First-principles data

When a neutral Zn vacancy (site 1 of 4) in Hf3CuZn8 (Cm) (36-atom cell, from the pure elements) is calculated with PBEsol (remark: doubtful: it relaxed to a cell whose proportions differ from the given one's by over 8%), the formation energy is 0.71 eV.

We ran r²SCAN+D4 on the (010) surface plane of orthorhombic Mg2RaS3 (Immm, No. 71) (10.4 Å thin film) and found that its ionization potential is 5.03 eV.

When Rb6TaNbSe6Te2 (Cm) is calculated with LDA, the calculated band gap is 1.68 eV.

When monoclinic ScAlNa2Te4 (P2/m, No. 10) is calculated with HSE06, the hole mass (harmonic mean over directions) is 0.307 m_e.